Al$_{2}$O$_{3}$/In$_{0.5}$Ga$_{0.5}$As(110) interface with a nearby oxygen vacancy, 5.5 Å into the amorphous Al2O3 from interface 2, the lower (110) face of In0.5Ga0.5As against Al2O3, at a site bonded to 3 Al by HISS (remark: one site in one model; shallow levels aren't counted) -> q (E$_{VBM}$ ≤ E$_{F}$ ≤ E$_{CBM}$, In$_{0.5}$Ga$_{0.5}$As) 0.00 e